DFT results

compound	case	method	bond distance R(N–N) [Å]	N(adsorbate)-Ir(surface) bond distance [Å]	vertical distance above the highest heavy atom of the adsorbate-free surface [Å]
clean (111) surface of iridium	N atom (bonded to N, and to Ir of the surface) of intact adsorbed N2, adsorbate coverage of 0.98 per nm²	r2SCAN+rVV10	1.11	1.92	2.1